DFT results

compound, space group, theory, result
CoCu, P-6m2, SevenNet-l3i5 (machine-learned potential), GH 67.54 GPa; aggregate Young's modulus Y (VRH) 182.0 GPa; elastic constant C11 291.4 GPa; elastic constant C12 172.7 GPa; elastic constant C13 117.0 GPa; elastic constant C33 396.2 GPa
ZnCd4SSe2Te2, "Cm, #8", Stillinger-Weber (force field), GH 26.19 GPa; aggregate Young's modulus Y (VRH) 67.51 GPa; highest Γ-point phonon frequency of the simulation cell 396.5 cm^-1; ΔH_mix relative to Zn5SSe2Te2 (Cm) and Cd5SSe2Te2 (Cm) 20.25 meV atom⁻¹; Hill-averaged Poisson ratio 0.289; polycrystalline P-wave velocity 3.954 km s⁻¹